Simulation summary

Al–F bond scission of AlF* to Al* + F* over Mo(321) | harmonic transition-state theory on r2SCAN+rVV10//rev-vdW-DF2 (remark: the same calculation in rev-vdW-DF2 missed its lab check on barriers) | 200 °C forward rate constant, log10(k/s⁻¹) 7.9 | 300 °C forward rate constant, log10(k/s⁻¹) 8.6 | 400 °C forward rate constant, log10(k/s⁻¹) 9.1 | log10(k_rev/s⁻¹) at 300 °C, per site at unit coverages 6.6 | log10 of the reactive sticking probability at 300 °C 0.0
TiHF(ads) → TiH(ads) + F(ads) on TiN(100) with mixed N/Ti termination | harmonic transition-state theory on r2SCAN+rVV10//rev-vdW-DF2 (remark: the same calculation in rev-vdW-DF2 missed its lab check on barriers) | 200 °C forward rate constant, log10(k/s⁻¹) -4.7 | 300 °C forward rate constant, log10(k/s⁻¹) -1.7 | 400 °C forward rate constant, log10(k/s⁻¹) 0.4 | log10(k_rev/s⁻¹) at 300 °C, per site at unit coverages 10.1
process Al(acac)Cl_ad → AlCl_ad + acac_ad on Al3Sc(111) (mixed Al/Sc termination), acac: acetylacetonate | harmonic transition-state theory on r2SCAN+rVV10//rev-vdW-DF2 (remark: the same calculation in rev-vdW-DF2 missed its lab check on barriers; DFT didn't follow the whole path) | 200 °C forward rate constant, log10(k/s⁻¹) 5.0 | 300 °C forward rate constant, log10(k/s⁻¹) 6.3 | 400 °C forward rate constant, log10(k/s⁻¹) 7.2 | log10(k_rev/s⁻¹) at 300 °C, per site at unit coverages 6.2
loss of one Cl atom from adsorbed SiCl2 to the Rh(111) surface, leaving SiCl* and Cl*, at a CO precoverage of 7.9 per nm², A = 1.01 nm² | harmonic transition-state theory on r2SCAN+rVV10//rev-vdW-DF2 (remark: the same calculation in rev-vdW-DF2 missed its lab check on clean surfaces' barriers; the slab's lower magnetic state isn't used) | 200 °C forward rate constant, log10(k/s⁻¹) 8.2 | 300 °C forward rate constant, log10(k/s⁻¹) 9.0 | 400 °C forward rate constant, log10(k/s⁻¹) 9.5 | log10(k_rev/s⁻¹) at 300 °C, per site at unit coverages 7.3
Ta(NH2)Br2_ads → Ta(HBr)(NH)Br_ads on TaN(10-11) (ε phase, N surface termination) | harmonic transition-state theory on optB88-vdW//rev-vdW-DF2 (remark: the same calculation in rev-vdW-DF2 missed its lab check on barriers; only an estimate, as no saddle converged) | 200 °C forward rate constant, log10(k/s⁻¹) -1.7 | 300 °C forward rate constant, log10(k/s⁻¹) 0.9 | 400 °C forward rate constant, log10(k/s⁻¹) 2.7 | log10 k_r (s⁻¹) for the reverse reaction at 300 °C 12.9
CH3CH(CH2)CH3(ads) → CH3CH(CH2)CH2(ads) + H(ads) on IrAl(110) with mixed Al/Ir termination | harmonic transition-state theory on optB88-vdW//rev-vdW-DF2 (remark: the same calculation in rev-vdW-DF2 missed its lab check on barriers) | 200 °C forward rate constant, log10(k/s⁻¹) 6.9 | 300 °C forward rate constant, log10(k/s⁻¹) 7.8 | 400 °C forward rate constant, log10(k/s⁻¹) 8.5 | log10(k_rev/s⁻¹) at 300 °C, per site at unit coverages 5.5
surface decomposition of SiI3CH2CHCH2* to SiI2CH2CHCH2* + I* on the Si termination of CoSi2(111) | harmonic transition-state theory on optB88-vdW//rev-vdW-DF2 (remark: the same calculation in rev-vdW-DF2 missed its lab check on barriers) | 200 °C forward rate constant, log10(k/s⁻¹) 7.0 | 300 °C forward rate constant, log10(k/s⁻¹) 8.0 | 400 °C forward rate constant, log10(k/s⁻¹) 8.7 | log10(k_rev/s⁻¹) at 300 °C, per site at unit coverages -4.0 | log10 of the reactive sticking probability at 300 °C -4.4
the reaction CHCH2CCCHCHC* → CHCHCCCHCHC* + H* on Ir(211) | harmonic transition-state theory on optB88-vdW//rev-vdW-DF2 (remark: the same calculation in rev-vdW-DF2 missed its lab check on barriers) | 200 °C forward rate constant, log10(k/s⁻¹) 8.3 | 300 °C forward rate constant, log10(k/s⁻¹) 9.3 | 400 °C forward rate constant, log10(k/s⁻¹) 10.0 | log10(k_rev/s⁻¹) at 300 °C, per site at unit coverages 4.6
surface decomposition of Al(CH3)2ClI* to Al(CH3)2I* + Cl* on the Al termination of Al3Ti(110) | harmonic transition-state theory on rev-vdW-DF2 (remark: this method missed its lab check on barriers; a lower path, on which other bonds change too, may exist) | 200 °C forward rate constant, log10(k/s⁻¹) 5.3 | 300 °C forward rate constant, log10(k/s⁻¹) 6.7 | 400 °C forward rate constant, log10(k/s⁻¹) 7.6
reaction Mo((CH3)3CN)(N(CH3)2)2* → Mo((CH3)3CN)(N(CH3)2)* + N(CH3)2* on Si-terminated tetragonal MoSi2(112) | harmonic transition-state theory on optB88-vdW//rev-vdW-DF2 (remark: the same calculation in rev-vdW-DF2 missed its lab check on barriers; the barrier may be too low, as DFT didn't follow the whole path) | 200 °C forward rate constant, log10(k/s⁻¹) 11.4 | 300 °C forward rate constant, log10(k/s⁻¹) 11.8 | 400 °C forward rate constant, log10(k/s⁻¹) 12.0 | log10(k_rev/s⁻¹) at 300 °C, per site at unit coverages 4.3
reaction of adsorbed H2 with adsorbed Cl to give adsorbed HCl and adsorbed H on the (110) surface of CoAl terminated by both Al and Co | harmonic transition-state theory on RPBE//rev-vdW-DF2 (remark: only an estimate, as no saddle converged) | log10(k_f/s⁻¹) at 200 °C, per site at unit coverages -4.2 | log10(k_f/s⁻¹) at 300 °C, per site at unit coverages -1.8 | log10(k_f/s⁻¹) at 400 °C, per site at unit coverages -0.1 | log10(k_rev/s⁻¹) at 300 °C, per site at unit coverages 3.3
CH3CH2CH2C(ads) → CH3CH2CHC(ads) + H(ads) on NiAl(110) with mixed Al/Ni termination | harmonic transition-state theory on rev-vdW-DF2 (remark: this method missed its lab check on barriers) | 200 °C forward rate constant, log10(k/s⁻¹) 6.6 | 300 °C forward rate constant, log10(k/s⁻¹) 7.8 | 400 °C forward rate constant, log10(k/s⁻¹) 8.6 | log10(k_rev/s⁻¹) at 300 °C, per site at unit coverages 7.6